Computed values

formula & theory & square root of the a-axis mean-square displacement of Ru at 298 K [Å] & rms displacement u_rms of Ru along [010] at T = 298 K [Å] & √⟨u_c²⟩ of Ru at 298 K [Å] & square root of the a-axis mean-square displacement of O at 298 K [Å] & rms displacement u_rms of O along [010] at T = 298 K [Å] & √⟨u_c²⟩ of O at 298 K [Å] \\
\hline
double perovskite Sr2TbRuO6 & r2SCAN & 0.053 & 0.054 & 0.054 & 0.088 & 0.091 & 0.090 \\